[r2SCAN meta-GGA] tetragonal ordered CaAu2In0.5Al1.5 in P-4m2, No. 115: small-sphere absorption in water over the 400–700 nm range = 25 μm²/μm³, small-sphere absorption in water over the 700–1350 nm range = 4.3 μm²/μm³
[r²SCAN+rVV10] monoclinic BiCa3P in P2/m, No. 10: small-sphere absorption in water over the 400–700 nm range = 8.5 μm²/μm³, small-sphere absorption in water over the 700–1350 nm range = 1.1 μm²/μm³
[r2SCAN meta-GGA] tetragonal ZnRh4Ti3 in P4/mmm, No. 123: small-sphere absorption in water over the 400–700 nm range = 8.2 μm²/μm³, small-sphere absorption in water over the 700–1350 nm range = 5.8 μm²/μm³
[r2SCAN meta-GGA] orthorhombic AlFePt2 in Pmmn, No. 59: small-sphere absorption in water over the 400–700 nm range = 14 μm²/μm³, small-sphere absorption in water over the 700–1350 nm range = 4.2 μm²/μm³
[r2SCAN meta-GGA] hexagonal Cu4PtLa in P-6m2, No. 187: small-sphere absorption in water over the 400–700 nm range = 21 μm²/μm³, small-sphere absorption in water over the 700–1350 nm range = 5.1 μm²/μm³
[r2SCAN meta-GGA] cubic Ni4SrSb12 in Im-3, No. 204: small-sphere absorption in water over the 400–700 nm range = 12 μm²/μm³, small-sphere absorption in water over the 700–1350 nm range = 4.5 μm²/μm³
[r²SCAN+U] LiV6O13 in C2/m: small-sphere absorption in water over the 400–700 nm range = 7.2 μm²/μm³, small-sphere absorption in water over the 700–1350 nm range = 5.0 μm²/μm³
[r2SCAN meta-GGA] PtAuZn6 in R-3m: small-sphere absorption in water over the 400–700 nm range = 15 μm²/μm³, small-sphere absorption in water over the 700–1350 nm range = 3.6 μm²/μm³
[r2SCAN meta-GGA] hexagonal PdCaTe in P6_3/mmc, No. 194: small-sphere absorption in water over the 400–700 nm range = 10 μm²/μm³, small-sphere absorption in water over the 700–1350 nm range = 1.4 μm²/μm³
[r2SCAN meta-GGA] orthorhombic AlGa2Ti2 in Cmc2_1, No. 36: small-sphere absorption in water over the 400–700 nm range = 15 μm²/μm³, small-sphere absorption in water over the 700–1350 nm range = 5.1 μm²/μm³
[r2SCAN meta-GGA] tetragonal TiHfSb in P4/nmm, No. 129: small-sphere absorption in water over the 400–700 nm range = 15 μm²/μm³, small-sphere absorption in water over the 700–1350 nm range = 5.4 μm²/μm³
[r2SCAN meta-GGA] cubic In2Y6C in Fm-3m, No. 225: small-sphere absorption in water over the 400–700 nm range = 19 μm²/μm³, small-sphere absorption in water over the 700–1350 nm range = 5.6 μm²/μm³
[r2SCAN meta-GGA] orthorhombic GaPdNi in Pnma, No. 62: small-sphere absorption in water over the 400–700 nm range = 19 μm²/μm³, small-sphere absorption in water over the 700–1350 nm range = 4.7 μm²/μm³
[r2SCAN meta-GGA] hexagonal CuZr6Se2 in P-62m, No. 189: small-sphere absorption in water over the 400–700 nm range = 14 μm²/μm³, small-sphere absorption in water over the 700–1350 nm range = 4.3 μm²/μm³
[r2SCAN meta-GGA] tetragonal InPd2Zr2 in P4_2/mnm, No. 136: small-sphere absorption in water over the 400–700 nm range = 14 μm²/μm³, small-sphere absorption in water over the 700–1350 nm range = 4.7 μm²/μm³
[r2SCAN meta-GGA] tetragonal Co2TaMg in P4/mmm, No. 123: small-sphere absorption in water over the 400–700 nm range = 11 μm²/μm³, small-sphere absorption in water over the 700–1350 nm range = 5.1 μm²/μm³
[r2SCAN meta-GGA] Pt4Cu3 in R3: small-sphere absorption in water over the 400–700 nm range = 14 μm²/μm³, small-sphere absorption in water over the 700–1350 nm range = 2.6 μm²/μm³
[r²SCAN+rVV10] orthorhombic BiMg5Sb2 in Immm, No. 71: small-sphere absorption in water over the 400–700 nm range = 12 μm²/μm³, small-sphere absorption in water over the 700–1350 nm range = 5.1 μm²/μm³
[r2SCAN meta-GGA] Zr6AlN in R-3: small-sphere absorption in water over the 400–700 nm range = 14 μm²/μm³, small-sphere absorption in water over the 700–1350 nm range = 5.0 μm²/μm³
[r²SCAN+rVV10] cubic NpKS3 in Pm-3m, No. 221: small-sphere absorption in water over the 400–700 nm range = 14 μm²/μm³, small-sphere absorption in water over the 700–1350 nm range = 9.4 μm²/μm³
[r2SCAN meta-GGA] Sr2MgNi3Sn4 in P-4m2: small-sphere absorption in water over the 400–700 nm range = 24 μm²/μm³, small-sphere absorption in water over the 700–1350 nm range = 7.5 μm²/μm³
[r2SCAN meta-GGA] tetragonal Ni5HfAs in P4/mmm, No. 123: small-sphere absorption in water over the 400–700 nm range = 12 μm²/μm³, small-sphere absorption in water over the 700–1350 nm range = 3.2 μm²/μm³
[r2SCAN meta-GGA] tetragonal Sn2In6Sr in P4/mmm, No. 123: small-sphere absorption in water over the 400–700 nm range = 8.6 μm²/μm³, small-sphere absorption in water over the 700–1350 nm range = 2.2 μm²/μm³
[r2SCAN meta-GGA] orthorhombic BiAu in Cmcm, No. 63: small-sphere absorption in water over the 400–700 nm range = 13 μm²/μm³, small-sphere absorption in water over the 700–1350 nm range = 3.4 μm²/μm³
[r2SCAN meta-GGA] tetragonal ordered SrAu2Sn0.5Ge1.5 in P-4m2, No. 115: small-sphere absorption in water over the 400–700 nm range = 22 μm²/μm³, small-sphere absorption in water over the 700–1350 nm range = 6.6 μm²/μm³
[r2SCAN meta-GGA] tetragonal NbTi5Sb2 in P-4m2, No. 115: small-sphere absorption in water over the 400–700 nm range = 16 μm²/μm³, small-sphere absorption in water over the 700–1350 nm range = 4.5 μm²/μm³
[r2SCAN meta-GGA] In in Cmce: small-sphere absorption in water over the 400–700 nm range = 8.1 μm²/μm³, small-sphere absorption in water over the 700–1350 nm range = 3.1 μm²/μm³
[r2SCAN meta-GGA] trigonal AuIr2Ba6 in P-31m, No. 162: small-sphere absorption in water over the 400–700 nm range = 23 μm²/μm³, small-sphere absorption in water over the 700–1350 nm range = 8.6 μm²/μm³
[r²SCAN+rVV10] La6ZnSe5 in C2/m: small-sphere absorption in water over the 400–700 nm range = 26 μm²/μm³, small-sphere absorption in water over the 700–1350 nm range = 13 μm²/μm³
[r2SCAN meta-GGA] tetragonal PtPd3Ca2Si4 in P-4m2, No. 115: small-sphere absorption in water over the 400–700 nm range = 34 μm²/μm³, small-sphere absorption in water over the 700–1350 nm range = 4.3 μm²/μm³
[r2SCAN meta-GGA] Zr2FeAu in P4/mmm: small-sphere absorption in water over the 400–700 nm range = 17 μm²/μm³, small-sphere absorption in water over the 700–1350 nm range = 6.4 μm²/μm³
[r2SCAN meta-GGA] cubic In5ZnS8 in F-43m, No. 216: small-sphere absorption in water over the 400–700 nm range = 1.0 μm²/μm³, small-sphere absorption in water over the 700–1350 nm range = 13 μm²/μm³